- KAg<sub>3</sub>CdC<sub>6</sub>N<sub>6</sub> in #149: GGA-PBEsol cell volume per atom 19 A^3/atom